First-principles data

V3W [Fm-3m], (110) surface, 6.4 Å film by r2SCAN+SOC (remark: doubtful: it includes the strain energy of another functional's geometry) → surface energy per unit area 2.93 J/m2
intermetallic AgAl5 [P-3m1], Pb dopant on an Al site (Pb_Al) (site 1 of 3), 1 in 20 by HSE06 hybrid DFT → density of states within about 0.4 eV of the Fermi energy 0.336 states/eV per atom
zirconium telluride Zr7Te [Fm-3m], neutral vacant Te site (Va_Te), 32-atom cell, Zr-rich by r2SCAN meta-GGA → energy of formation 3.35 eV
tungsten molybdenum chromium carbide WMoCrC3 [P3m1], (11-20) surface plane, 7.1 Å film by DFT (PBEsol) → surface energy per unit area 3.76 J/m2